{"formula": "PtCo3Ga4", "sg": "R3", "case": "spins ferromagnetic", "xc": "r²SCAN", "formation energy [eV/atom]": -0.29}